[r2SCAN] K1 Li1 O1 in F-43m, cubic: ΔHf = -1.15 eV per atom
[RPA@r²SCAN] As2 S1 Se2 in R-3m, rhombohedral: ΔHf = -0.11 eV per atom